Simulation summary

We ran r2SCAN+rVV10 on K2PdBr6 [Fm-3m] and found that its calculated Eg is 0.49 eV.